DFT results

Formula; Space group; System; Theory; Remark; Result
monoclinic SrSnP₂O₈; No. 12; -; BLYP+U; doubtful; harmonic average of the effective mass of holes over crystal directions 2.131 mₑ
tetragonal Cs₂SiClBr₅; No. 107; -; DFT (PBEsol); doubtful; harmonic average of the effective mass of holes over crystal directions 1.183 mₑ
tetragonal CaHgF₄; No. 123; superlattice period 1 + 1; TASK; doubtful; harmonic average of the effective mass of holes over crystal directions 1.079 mₑ
monoclinic ordered Ba₀.₅Sr₀.₅ScSe₃; No. 8; -; DFT (PBEsol); -; "harmonic average of the effective mass of holes over crystal directions 0.666 mₑ; modulus of rigidity (Hill average) 14.50 GPa; Young's modulus (Voigt–Reuss–Hill average) 37.52 GPa; ν_VRH 0.294; longitudinal wave speed cL in a polycrystal 3.262 km/s"
AcZn2PAs3N; Cm; -; DFT (PBEsol); doubtful: the gap is so narrow that the bands may be inverted; harmonic average of the effective mass of holes over crystal directions 0.440 mₑ
tetragonal SnSi₅; No. 119; -; v2-sregTM; -; harmonic average of the effective mass of holes over crystal directions 0.195 mₑ
trigonal Mg₃Be₃Se₄Te₂; No. 156; -; DFT (PBEsol); -; "harmonic average of the effective mass of holes over crystal directions 0.442 mₑ; modulus of rigidity (Hill average) 21.71 GPa; Young's modulus (Voigt–Reuss–Hill average) 57.27 GPa; c11 83.02 GPa; c12 34.16 GPa"
tetragonal KAlGeO₄; No. 82; -; PBEsol+D3(BJ); -; harmonic average of the effective mass of holes over crystal directions 4.035 mₑ
HfZr3O8; P1; -; DFT (PBEsol); -; "harmonic average of the effective mass of holes over crystal directions 1.921 mₑ; modulus of rigidity (Hill average) 106.5 GPa; Young's modulus (Voigt–Reuss–Hill average) 273.7 GPa; highest Γ-point phonon frequency of the simulation cell 715.2 1/cm; ΔH_mix relative to HfO₂ (Pca21) and ZrO₂ (Pca21) 0.150 meV per atom; ν_VRH 0.285"
tetragonal Rb₂AgNbO₄; No. 121; -; DFT (PBEsol); -; harmonic average of the effective mass of holes over crystal directions 1.929 mₑ
rhombohedral Hf₃Si₃N₈; No. 166; -; optB88-vdW; -; harmonic average of the effective mass of holes over crystal directions 0.663 mₑ
Rb5LiO6; Imm2; -; DFT (PBEsol); doubtful; harmonic average of the effective mass of holes over crystal directions 4.011 mₑ
rhombohedral Be₃Hg₂SSe₄; No. 160; -; DFT (r2SCAN); doubtful: the gap is so narrow that the bands may be inverted; harmonic average of the effective mass of holes over crystal directions 0.189 mₑ
trigonal Al₃B₃P₄As₂; No. 156; -; DFT (r2SCAN); -; "harmonic average of the effective mass of holes over crystal directions 0.359 mₑ; modulus of rigidity (Hill average) 71.42 GPa; Young's modulus (Voigt–Reuss–Hill average) 174.7 GPa; c11 195.4 GPa; c12 48.39 GPa"
tetragonal Cs₂SeCl₄Br₂; No. 139; -; HLE16; -; harmonic average of the effective mass of holes over crystal directions 2.936 mₑ
tetragonal LiAg₄Cl₅; No. 87; -; DFT (r2SCAN); doubtful; harmonic average of the effective mass of holes over crystal directions 1.187 mₑ
monoclinic ordered Zn₀.₅Cd₁.₅As₂O₇; No. 5; -; DFT (PBEsol); -; "harmonic average of the effective mass of holes over crystal directions 1.698 mₑ; modulus of rigidity (Hill average) 31.11 GPa; Young's modulus (Voigt–Reuss–Hill average) 84.65 GPa; highest Γ-point phonon frequency of the simulation cell 904.8 1/cm; ν_VRH 0.361; longitudinal wave speed cL in a polycrystal 5.184 km/s"
orthorhombic ordered Mg₀.₅Cd₀.₂₅Zn₀.₂₅Te; No. 38; -; DFT-LDA; -; harmonic average of the effective mass of holes over crystal directions 0.328 mₑ
monoclinic Fr₂MnCdBrCl₅; No. 8; -; LDA+U; doubtful; harmonic average of the effective mass of holes over crystal directions 1.876 mₑ
monoclinic MoInOCl₄; No. 5; -; hybrid DFT (HSE06); -; "harmonic average of the effective mass of holes over crystal directions 0.967 mₑ; maximum spin magnetic moment on a single atom 0.476 Bohr magnetons"
orthorhombic Al₃Ga₂P₃Se₃; No. 25; -; DFT-LDA; -; "harmonic average of the effective mass of holes over crystal directions 0.657 mₑ; ΔH_mix relative to Ga₅P₃Se₃ (Pmm2) and Al₅P₃Se₃ (Pmm2) -6.353 meV per atom"
RbLiTa2O6; Pmm2; -; DFT (PBEsol); doubtful; harmonic average of the effective mass of holes over crystal directions 1.717 mₑ
RbSr2TaO5; Immm; -; hybrid DFT (HSE06); doubtful; harmonic average of the effective mass of holes over crystal directions 2.666 mₑ
tetragonal ordered Mg₀.₅Cd₀.₂₅Zn₀.₂₅O; No. 115; -; PBEsol+D3(BJ); doubtful; harmonic average of the effective mass of holes over crystal directions 0.708 mₑ